{"formula": "a Ga dangling bond (backed by two Sb and one O) near the interface of Al2O3 on Ga-terminated GaSb(001)", "case": "0.2 Å into the GaSb from interface 1, the upper cation-terminated (001) face of GaSb against Al2O3, total charge 0, reaction: Ga• + HF → Ga-F + H", "xc": "HISS", "remark": "one path at one site in one model; the released atom ends up bonded, not free; an end point may not be fully relaxed; more than one step, with one saddle converged; not checked against measurements", "saddle-point energy relative to the neutral dangling bond and HF at infinite separation [eV]": 0.64}
{"formula": "a Si dangling bond (backed by two Si and one O) near the interface of HfO2 on Si(001)", "case": "0.6 Å into the Si from interface 2, the lower (001) face of Si against HfO2, total charge 0, reaction: among the atoms of Si• + HF, a step that breaks Hf-F and O-Hf and forms Si-F", "xc": "HISS", "remark": "one path at one site in one model; a more direct path may be much lower; not checked against measurements", "saddle-point energy relative to the neutral dangling bond and HF at infinite separation [eV]": 0.04}